Computed values

| compound | symmetry | system | theory | remark | result |
|---|---|---|---|---|---|
| tetragonal Li₂O | P4₂/mnm, No. 136 | started as Pnnm | RPA@r2SCAN | doubtful: it includes the strain energy of another functional's geometry | relative energy vs. the Fm3̄m polymorph 71.18 meV atom⁻¹ |
| Sn7Si5C2 | R3m | - | optPBE-vdW | - | DOS within ~0.4 eV of E_F 0.319 states/eV per atom |
| rhombohedral BaPtAuIn | R3m, No. 160 | - | r2SCAN-L | - | mean atomic volume 27 Å3/atom |
| tetragonal ordered Sn₀.₅Ge₀.₅Se₀.₅Te₀.₅ | P4mm, No. 99 | - | SOGGA11 | - | mean atomic volume 26 Å3/atom |